Relaxed structures from a DFT study of an O vacancy near the interface of Al2O3 on As-terminated GaAs(001)

They can include metastable forms and reference structures, such as a clean host or a free molecule. Learned potentials proposed many of the starting structures, and made any amorphous part.

A periodic cell (Al56As56Ga48H4O77, charge +2), relaxed in HSE06:
241
Lattice="11.3358 0 0 0 11.3358 0 -0.0883 -0.3394 31.3893" pbc="T T T"
As 3.655 3.383 0.149
As 1.156 6.46 0.218
As 7.606 7.352 0.212
As 0.954 0.421 0.273
H 0.086 5.412 0.471
As 10.426 10.017 0.494
As 4.89 10.14 0.736
As 6.613 0.541 0.901
Ga 8.639 5.292 1.336
Ga 11.22 2.494 1.538
Ga 2.753 5.191 1.623
Ga 5.437 2.648 1.709
Ga 0.103 8.071 1.752
Ga 5.957 8.167 1.837
Ga 2.804 11.031 1.836
Ga 8.668 10.902 2.039
As 7.125 3.978 2.929
As 4.292 6.699 2.959
As 1.357 3.817 3.093
As 9.903 6.678 3.053
As 4.172 1.167 3.241
As 10 1.162 3.232
As 1.499 9.487 3.19
As 7.203 9.529 3.406
Ga 8.47 2.575 4.52
Ga -0.004 5.293 4.507
Ga 5.705 5.321 4.451
Ga 2.933 8.062 4.549
Ga 0.058 10.971 4.588
Ga 5.662 11.038 4.62
Ga 2.765 2.54 4.652
Ga 8.61 8.036 4.677
As 1.454 6.687 5.943
As 1.424 1.054 6.04
As 7.109 1.126 5.976
As 9.911 3.929 5.978
As 4.28 3.956 5.954
As 7.083 6.678 5.998
As 4.271 9.553 5.982
As 9.991 9.55 6.01
Ga -0.014 2.487 7.414
Ga 5.679 2.53 7.393
Ga 2.867 5.331 7.419
Ga 8.512 5.307 7.44
Ga 0.076 8.13 7.398
Ga 5.703 8.159 7.406
Ga 2.863 10.974 7.436
Ga 8.534 10.998 7.389
As 4.288 1.093 8.816
As 9.927 1.07 8.844
As 1.432 3.901 8.821
As 9.955 6.747 8.813
As 4.273 6.767 8.837
As 1.446 9.55 8.84
As 7.119 9.582 8.82
As 7.092 3.904 8.851
Ga 2.864 2.499 10.25
Ga 0.013 5.322 10.244
Ga 8.543 8.159 10.244
Ga 0.01 10.957 10.247
Ga 5.716 11.028 10.241
Ga 8.51 2.489 10.267
Ga 5.7 5.362 10.252
Ga 2.859 8.168 10.278
As 1.439 1.048 11.634
As 7.132 1.072 11.712
As 4.283 3.957 11.662
As 9.89 3.953 11.674
As 1.433 6.726 11.679
As 7.14 6.747 11.692
As 4.28 9.626 11.652
As 9.914 9.569 11.704
Ga -0.033 2.458 12.973
Ga 5.73 8.234 13.026
Ga 5.752 2.588 13.057
Ga 2.865 5.346 13.121
Ga -0.03 8.096 13.084
Ga 2.879 11.032 13.103
Ga 8.5 5.333 13.208
Ga 8.526 10.984 13.183
As 1.396 3.816 14.388
As 1.429 9.522 14.44
As 9.981 1.115 14.514
As 4.317 1.222 14.45
As 4.364 6.833 14.476
As 9.948 6.735 14.647
As 7.056 9.553 14.594
As 7.091 3.892 14.671
Ga 5.711 -0.157 15.889
Ga 2.916 2.635 15.899
Ga 11.285 5.062 15.896
Ga 2.878 8.191 15.875
Ga 0.066 10.943 15.861
Ga 5.572 5.338 16.01
Ga 8.592 2.447 16.091
Ga 8.538 8.199 16.083
As 1.984 6.107 16.976
As 9.503 10.172 17.09
As 3.738 10.262 17.14
As 1.917 0.696 17.234
As 3.752 4.406 17.431
As 10.227 3.576 17.509
As 7.136 6.638 17.52
As 7.072 1.039 17.584
H 5.984 2.133 17.786
H 1.575 6.419 18.385
Al 8.805 5.188 18.623
Al 10.052 9.867 19.329
Al 4.368 10.255 19.466
Al 1.205 0.884 19.642
Al 6.336 7.387 19.695
O 9.844 6.042 19.78
O 0.341 10.673 19.894
O 5.275 8.813 19.991
O 10.78 8.412 20.06
O 5.265 0.351 20.155
O 8.193 4.325 20.164
O 2.897 9.561 20.173
O 8.471 10.183 20.161
Al 7.261 0.137 20.276
O 4.886 6.413 20.32
O 2.01 7.317 20.295
Al 1.151 9.041 20.355
O 2.583 1.806 20.541
Al 3.729 7.903 20.548
O 5.354 3.299 20.57
O 8.183 1.62 20.656
Al 4.347 1.763 20.74
O 0.162 1.95 20.657
O 7.734 7.707 20.736
Al 7.187 3.104 20.811
Al 9.543 7.383 20.945
O 0.307 4.534 20.985
O 2.735 4.537 20.987
Al 9.843 4.712 21.046
Al 4.46 4.877 21.045
Al 1.488 5.826 21.019
Al 1.459 3.167 21.285
Al 9.906 1.618 21.389
Al 7.815 9.203 21.791
O 7.131 10.88 22.101
O 9.646 3.212 22.174
O 9.636 6.027 22.246
O 9.492 8.797 22.248
O 0.978 9.177 22.161
O 3.679 7.826 22.35
O 10.164 0.269 22.451
O 4.467 1.806 22.52
O 6.97 3.103 22.597
Al 10.766 9.959 22.589
O 1.305 6.439 22.699
O 4.766 4.856 22.819
Al 2.039 8.057 23.02
O 4.088 10.287 22.982
O 6.648 8.504 23.108
Al 5.32 3.209 23.155
Al 4.909 8.819 23.164
O 1.548 3.443 23.332
Al 8.49 3.044 23.484
Al 4.233 0.473 23.656
Al 7.414 0.071 23.766
Al 1.297 5.177 23.927
Al 9.487 5.914 23.966
O 8.484 1.456 24.167
O 11.06 10.242 24.318
O 5.834 0.424 24.514
O 8.477 4.472 24.468
O 8.687 7.372 24.5
Al 9.939 0.371 24.636
O 2.84 0.993 24.632
Al 1.521 2.152 24.579
O 8.59 10.358 24.585
Al 4.57 5.221 24.698
O 2.06 8.63 24.711
O 11.172 1.744 24.757
O 4.953 3.399 24.833
O 11.034 5.412 24.761
O 2.764 5.695 24.776
Al 6.767 7.666 24.758
O 4.93 8.197 24.845
O 6.273 5.954 25.056
Al 9.094 8.858 25.389
Al 0.731 9.549 25.523
Al 3.56 8.821 25.759
Al 7.484 4.927 25.9
Al 5.57 0.116 26.241
O 7.499 8.544 26.247
O 4.109 10.437 26.226
O 10.684 8.679 26.359
Al 2.823 0.468 26.46
O 1.619 2.21 26.492
O 4.201 4.986 26.543
O 1.566 10.607 26.545
O 10.041 0.477 26.563
Al 11.059 1.955 26.579
Al 4.805 3.329 26.629
Al 10.728 5.161 26.584
Al 2.741 5.933 26.63
O 8.929 5.702 26.667
O 4.511 1.486 26.819
O 6.563 3.788 26.947
O 1.079 5.555 27.009
O 3.155 7.648 26.988
O 6.991 -0.069 27.097
O 10.419 3.505 27.059
Al 7.591 8.446 27.976
Al 11.009 8.608 28.174
Al 10.224 0.217 28.322
O 3.643 3.13 28.348
Al 1.745 2.474 28.358
O 7.268 6.772 28.424
O 2.589 0.833 28.548
O -0.076 1.678 28.476
Al 8.753 5.779 28.451
O 9.284 8.524 28.648
Al 6.773 3.614 28.75
O 10.49 5.578 28.672
O 1.013 7.613 28.705
O 0.064 10.258 28.712
Al 6.914 0.132 28.807
Al 4.432 1.451 28.767
Al 2.912 7.733 28.777
O 8.398 4.148 28.941
Al 0.989 5.74 28.942
O 2.877 5.857 28.904
O 6.204 1.973 28.997
O 5.077 -0.183 29.064
Al 10.458 3.598 29.053
O 0.985 3.875 29.104
O 8.75 -0.07 29.244
O 4.733 7.776 29.349
O 2.912 9.468 29.316
O 6.982 9.503 29.278
O 5.59 4.872 29.376
Al 1.69 10.756 29.359
Al 3.855 4.465 29.576
Al 6.038 6.584 29.734
Al 4.726 9.556 29.75
Al 8.688 9.589 30.069
H 6.853 0.444 30.827
As 9.532 3.073 31.369

A periodic cell (Al56As56Ga48H4O77, charge +1, net moment 1 μB), relaxed in HSE06:
241
Lattice="11.3358 0 0 0 11.3358 0 -0.0883 -0.3394 31.3893" pbc="T T T"
As 9.624 3.459 0.023
As 3.63 3.503 0.237
As 1.134 6.509 0.247
As 7.569 7.351 0.277
As 0.876 0.406 0.38
H 0.071 5.451 0.496
As 10.361 10.025 0.57
As 4.863 10.164 0.751
As 6.572 0.578 0.92
Ga 8.611 5.306 1.371
Ga 11.185 2.537 1.603
Ga 5.401 2.691 1.732
Ga 2.733 5.27 1.672
Ga 0.068 8.078 1.793
Ga 5.922 8.191 1.87
Ga 2.768 11.038 1.887
Ga 8.605 10.944 2.082
As 7.098 3.995 2.968
As 4.261 6.747 3.021
As 1.339 3.863 3.132
As 9.869 6.691 3.097
As 1.464 9.492 3.237
As 4.147 1.188 3.265
As 9.962 1.184 3.276
As 7.162 9.552 3.443
Ga 5.678 5.343 4.477
Ga 11.299 5.312 4.543
Ga 8.435 2.597 4.555
Ga 2.901 8.088 4.601
Ga 0.026 10.989 4.615
Ga 5.627 11.062 4.648
Ga 2.737 2.566 4.671
Ga 8.578 8.058 4.701
As 7.077 1.145 6.005
As 9.879 3.948 6.01
As 4.253 3.976 5.978
As 1.422 6.704 5.979
As 7.054 6.7 6.024
As 4.241 9.583 6.019
As 9.961 9.569 6.035
As 1.397 1.076 6.059
Ga 11.294 2.506 7.429
Ga 5.65 2.552 7.412
Ga 2.84 5.346 7.44
Ga 0.047 8.15 7.419
Ga 5.676 8.181 7.425
Ga 8.505 11.018 7.406
Ga 8.483 5.329 7.461
Ga 2.833 11.002 7.458
As 4.261 1.116 8.834
As 1.405 3.917 8.836
As 9.928 6.767 8.83
As 7.094 9.602 8.835
As 9.901 1.089 8.856
As 7.065 3.924 8.867
As 4.247 6.786 8.85
As 1.419 9.572 8.855
Ga 5.691 11.049 10.249
Ga 2.837 2.52 10.262
Ga 8.487 2.509 10.275
Ga -0.012 5.339 10.252
Ga 5.675 5.383 10.26
Ga 2.834 8.188 10.286
Ga 8.518 8.18 10.253
Ga -0.017 10.978 10.255
As 1.414 1.065 11.638
As 7.112 1.09 11.714
As 4.257 3.979 11.664
As 9.865 3.972 11.679
As 1.411 6.742 11.679
As 7.116 6.767 11.694
As 4.258 9.644 11.654
As 9.892 9.588 11.706
Ga 11.279 2.476 12.973
Ga 5.732 2.611 13.049
Ga 5.709 8.254 13.025
Ga 2.843 5.367 13.123
Ga 11.285 8.112 13.079
Ga 2.855 11.048 13.1
Ga 8.477 5.357 13.207
Ga 8.506 11.001 13.182
As 4.299 1.238 14.428
As 1.375 3.835 14.379
As 1.411 9.53 14.428
As 9.961 1.13 14.507
As 4.344 6.854 14.47
As 9.926 6.76 14.639
As 7.039 9.568 14.586
As 7.068 3.915 14.656
Ga 0.049 10.95 15.843
Ga 5.7 -0.133 15.865
Ga 2.9 2.647 15.877
Ga 11.26 5.084 15.881
Ga 2.865 8.211 15.873
Ga 5.552 5.357 16.001
Ga 8.561 2.466 16.07
Ga 8.521 8.221 16.084
As 1.965 6.123 16.958
As 9.495 10.185 17.091
As 3.738 10.277 17.124
As 1.913 0.695 17.174
As 3.732 4.419 17.409
As 7.056 1.056 17.545
As 10.197 3.599 17.475
As 7.117 6.656 17.51
H 5.965 2.15 17.734
H 1.558 6.431 18.368
Al 8.783 5.202 18.605
Al 10.052 9.863 19.332
Al 4.384 10.25 19.46
Al 1.226 0.866 19.564
Al 6.349 7.381 19.705
O 9.811 6.066 19.756
O 0.384 10.645 19.806
O 5.289 8.806 19.975
O 5.301 0.337 20.144
O 8.192 4.321 20.141
O 10.777 8.415 20.072
O 8.443 10.145 20.14
O 2.918 9.557 20.164
Al 7.26 0.11 20.314
O 4.906 6.405 20.321
O 2.026 7.319 20.271
Al 1.165 9.04 20.337
O 2.615 1.806 20.393
O 0.136 1.98 20.436
O 5.373 3.295 20.527
Al 3.744 7.898 20.541
O 8.173 1.611 20.59
Al 4.359 1.762 20.695
Al 7.191 3.093 20.783
O 0.311 4.544 20.845
O 7.733 7.688 20.766
O 2.755 4.536 20.905
Al 9.86 4.712 21
Al 4.473 4.859 21.032
Al 1.505 5.811 20.971
Al 9.549 7.379 20.957
Al 1.449 3.15 21.181
Al 9.932 1.615 21.253
Al 7.827 9.182 21.815
O 9.676 3.185 22.104
O 0.985 9.163 22.141
O 7.171 10.867 22.128
O 10.169 0.227 22.23
O 9.657 6.002 22.234
O 3.688 7.812 22.341
O 9.503 8.785 22.274
O 4.487 1.797 22.473
O 6.995 3.049 22.577
Al 10.78 9.978 22.561
O 1.302 6.412 22.654
O 4.785 4.815 22.804
O 4.151 10.277 22.948
Al 2.034 8.019 22.985
O 1.486 3.495 23.13
O 6.661 8.489 23.141
Al 5.346 3.171 23.16
Al 4.916 8.791 23.18
Al 8.54 3.007 23.434
Al 4.254 0.466 23.62
Al 1.37 1.792 23.719
Al 7.463 0.069 23.788
Al 1.296 5.133 23.876
Al 9.498 5.887 23.959
O 8.571 1.435 24.166
O 11.101 10.319 24.283
O 8.486 4.431 24.429
O 5.87 0.479 24.486
O 2.813 1.03 24.521
O 8.691 7.337 24.514
O -0.064 1.708 24.75
Al 4.57 5.179 24.686
O 11.05 5.397 24.748
O 2.764 5.669 24.73
O 2.05 8.588 24.671
O 8.63 10.359 24.653
Al 9.97 0.374 24.787
O 4.978 3.374 24.839
Al 6.754 7.632 24.786
O 4.914 8.165 24.857
O 6.279 5.915 25.057
Al 9.088 8.818 25.409
Al 0.747 9.543 25.472
Al 3.529 8.846 25.75
Al 7.485 4.855 25.874
O 4.126 10.472 26.085
Al 5.571 0.139 26.211
Al 2.77 0.524 26.269
O 7.51 8.496 26.283
O 10.701 8.705 26.335
O 4.178 4.97 26.53
O 1.677 10.505 26.509
O 10.179 0.512 26.627
Al -0.052 1.952 26.55
Al 10.77 5.112 26.568
Al 2.737 5.944 26.562
Al 4.763 3.307 26.654
O 8.943 5.604 26.651
O 4.471 1.457 26.827
O 1.718 1.952 26.815
O 7.011 -0.04 27.049
O 10.553 3.455 27.044
O 6.545 3.752 26.95
O 1.102 5.559 27.013
O 3.159 7.646 26.979
Al 7.657 8.398 28.012
Al 11.07 8.657 28.158
Al 10.282 0.273 28.393
O 3.735 3.111 28.405
Al 8.785 5.657 28.431
O 7.365 6.73 28.489
Al 1.78 2.387 28.571
O 9.352 8.569 28.646
O 11.222 1.736 28.686
Al 6.772 3.556 28.746
O 10.515 5.516 28.672
O 1.024 7.607 28.695
O 0.134 10.297 28.747
Al 6.937 0.104 28.765
Al 4.433 1.385 28.776
Al 2.932 7.712 28.776
O 8.417 4.038 28.919
Al 1.012 5.728 28.938
O 5.115 -0.258 29.001
O 2.65 0.864 29.029
O 6.21 1.912 29.018
O 2.898 5.866 28.963
Al 10.542 3.52 29.073
O 8.77 -0.042 29.239
O 1.051 3.881 29.171
O 4.79 7.765 29.325
O 7.051 9.494 29.279
O 5.633 4.853 29.39
O 2.921 9.421 29.389
Al 1.726 10.735 29.549
Al 3.886 4.468 29.599
Al 6.077 6.561 29.754
Al 4.739 9.528 29.762
Al 8.742 9.63 30.048
H 6.844 0.423 30.849

A periodic cell (Al56As56Ga48H4O77), relaxed in HSE06:
241
Lattice="11.3358 0 0 0 11.3358 0 -0.0883 -0.3394 31.3893" pbc="T T T"
As 9.644 3.532 0.043
As 3.629 3.57 0.242
As 1.159 6.561 0.237
As 7.551 7.345 0.337
As 0.87 0.444 0.41
H 0.094 5.493 0.446
As 10.344 10.077 0.576
As 4.87 10.202 0.789
As 6.569 0.625 0.937
Ga 8.587 5.323 1.4
Ga 11.183 2.569 1.612
Ga 5.388 2.733 1.731
Ga 2.732 5.311 1.682
Ga 0.054 8.104 1.779
Ga 5.913 8.208 1.896
Ga 2.76 11.067 1.904
Ga 8.589 10.981 2.094
As 7.087 4.009 2.993
As 4.248 6.776 3.048
As 1.338 3.893 3.14
As 9.866 6.716 3.104
As 1.452 9.51 3.24
As 4.143 1.22 3.274
As 9.956 1.212 3.288
As 7.158 9.579 3.458
Ga 11.292 5.333 4.547
Ga 5.668 5.362 4.488
Ga 8.423 2.611 4.568
Ga 2.881 8.106 4.613
Ga 0.017 11.008 4.615
Ga 2.73 2.591 4.676
Ga 8.577 8.079 4.704
Ga 5.617 11.085 4.653
As 7.069 1.156 6.017
As 4.247 3.99 5.989
As 9.873 3.962 6.013
As 1.412 6.716 5.991
As 7.052 6.716 6.027
As 4.231 9.6 6.021
As 9.958 9.585 6.042
As 1.392 1.09 6.058
Ga 11.285 2.512 7.425
Ga 5.641 2.561 7.418
Ga 2.83 5.355 7.445
Ga 0.037 8.159 7.424
Ga 5.666 8.19 7.422
Ga 8.496 11.025 7.409
Ga 8.475 5.338 7.462
Ga 2.823 11.013 7.459
As 4.253 1.119 8.835
As 1.398 3.915 8.833
As 4.242 6.791 8.849
As 9.922 6.768 8.83
As 7.086 9.603 8.833
As 9.895 1.093 8.854
As 7.06 3.928 8.868
As 1.413 9.577 8.855
Ga -0.021 5.331 10.247
Ga 8.507 8.176 10.249
Ga 5.681 11.045 10.245
Ga 2.828 2.518 10.261
Ga 8.479 2.506 10.273
Ga 5.667 5.383 10.258
Ga 2.825 8.186 10.284
Ga -0.027 10.977 10.253
As 1.407 1.06 11.632
As 4.252 9.637 11.649
As 7.105 1.079 11.704
As 4.252 3.973 11.655
As 9.859 3.965 11.674
As 1.408 6.727 11.667
As 7.11 6.763 11.687
As 9.886 9.577 11.695
Ga 11.272 2.466 12.97
Ga 5.723 2.597 13.039
Ga 5.701 8.242 13.023
Ga 2.842 5.357 13.119
Ga 11.276 8.089 13.062
Ga 2.843 11.035 13.092
Ga 8.468 5.347 13.201
Ga 8.494 10.981 13.171
As 4.29 1.222 14.411
As 1.369 3.83 14.368
As 1.41 9.491 14.401
As 9.952 1.104 14.483
As 4.346 6.835 14.466
As 7.061 3.901 14.636
As 9.918 6.747 14.627
As 7.034 9.548 14.579
Ga 0.032 10.903 15.802
Ga 5.694 -0.147 15.85
Ga 2.889 2.63 15.862
Ga 11.254 5.076 15.876
Ga 2.869 8.194 15.869
Ga 8.552 2.443 16.043
Ga 5.555 5.333 16.001
Ga 8.512 8.195 16.087
As 1.959 6.117 16.963
As 1.898 0.639 17.093
As 3.742 10.248 17.114
As 9.494 10.155 17.085
As 10.209 3.554 17.433
As 3.721 4.4 17.397
As 7.051 1.048 17.508
As 7.142 6.598 17.512
H 5.962 2.146 17.677
H 1.588 6.431 18.383
Al 8.807 5.122 18.618
Al 10.062 9.773 19.322
Al 1.217 0.719 19.455
Al 4.377 10.148 19.474
Al 6.352 7.295 19.713
O 9.858 5.956 19.766
O 0.416 10.495 19.76
O 10.769 8.308 20.042
O 5.292 8.712 19.979
O 5.326 0.239 20.127
O 8.203 4.249 20.127
O 2.908 9.383 20.104
O 8.439 10.069 20.116
O 2.644 1.58 20.245
Al 7.257 0.032 20.34
O 0.086 1.823 20.269
O 4.91 6.304 20.308
Al 1.162 8.88 20.336
O 2.02 7.137 20.369
O 5.385 3.212 20.478
O 8.164 1.536 20.572
Al 3.74 7.77 20.555
Al 4.361 1.675 20.658
O 7.752 7.603 20.749
Al 7.195 3.026 20.769
O 0.339 4.381 20.941
Al 9.562 7.283 20.949
O 2.782 4.356 20.955
Al 9.899 4.621 21.024
Al 4.478 4.755 21.028
Al 1.547 5.62 21.142
Al 9.943 1.53 21.216
Al 1.433 2.86 21.172
Al 7.843 9.109 21.802
O 9.667 3.097 22.07
O 0.994 9.054 22.135
O 7.199 10.804 22.126
O 10.194 0.143 22.195
O 9.667 5.936 22.24
O 9.52 8.71 22.247
O 4.499 1.774 22.435
O 3.725 7.773 22.353
Al 10.8 9.895 22.544
O 6.994 3.034 22.561
O 4.789 4.784 22.799
O 1.356 6.312 22.786
O 4.185 10.276 22.85
Al 2.076 7.943 23.017
O 6.673 8.443 23.102
Al 5.344 3.143 23.166
Al 4.94 8.795 23.155
Al 8.543 2.996 23.412
Al 4.224 0.446 23.581
Al 1.482 2.191 23.688
Al 7.464 0.05 23.778
Al 9.493 5.924 23.971
O 8.571 1.417 24.124
Al 1.376 5.352 24.293
O 11.094 10.261 24.258
O 5.862 0.48 24.442
O 2.778 1.014 24.44
O 8.51 4.425 24.417
O 1.689 3.712 24.478
O 8.665 7.368 24.508
O -0.052 1.687 24.552
O 8.641 10.36 24.648
Al 10.013 0.376 24.686
Al 4.572 5.208 24.692
O 2.079 8.637 24.661
O 5.029 3.39 24.844
O 2.946 6.081 24.824
Al 6.768 7.656 24.79
O 11.003 5.669 24.867
O 4.982 8.266 24.865
O 6.282 5.938 25.057
Al 9.104 8.832 25.416
Al 0.763 9.551 25.458
Al 3.553 8.868 25.738
Al 7.478 4.849 25.85
O 4.102 10.518 26.022
Al 5.551 0.167 26.166
Al 2.73 0.529 26.179
Al 0.008 2.085 26.278
O 7.543 8.51 26.314
O 10.715 8.731 26.345
O 4.197 4.953 26.536
O 1.674 10.498 26.519
O 10.255 0.64 26.55
Al 4.768 3.302 26.642
Al 10.777 5.197 26.614
O 8.896 5.606 26.66
Al 2.855 6.037 26.673
O 4.46 1.471 26.811
O 1.682 1.895 26.833
O 6.984 -0.019 27.014
O 10.625 3.496 27.014
O 6.56 3.753 26.952
O 1.165 5.643 26.981
O 3.245 7.753 27.054
Al 7.694 8.44 28.041
Al 11.105 8.725 28.146
Al 10.332 0.393 28.308
O 3.769 3.129 28.401
Al 8.774 5.673 28.422
Al 1.701 2.381 28.566
O 10.529 5.574 28.601
O 7.394 6.785 28.558
Al 6.94 0.145 28.725
Al 4.42 1.405 28.747
Al 6.786 3.571 28.737
O 1.047 7.662 28.707
O 9.396 8.63 28.655
O 0.135 10.375 28.741
O 11.223 1.802 28.84
Al 2.945 7.785 28.822
O 8.441 4.051 28.927
Al 1.04 5.775 28.89
O 2.936 5.911 28.905
O 5.115 -0.235 29.003
O 6.218 1.927 29.013
O 8.805 0.064 29.149
O 2.645 0.921 29.088
Al 10.563 3.543 29.071
O 1.072 3.944 29.148
O 7.12 9.574 29.292
O 5.656 4.885 29.388
O 4.799 7.818 29.401
O 2.91 9.478 29.457
Al 3.906 4.489 29.565
Al 1.715 10.798 29.572
Al 6.086 6.591 29.798
Al 4.722 9.586 29.806
Al 8.827 9.778 29.975
H 6.858 0.431 30.867
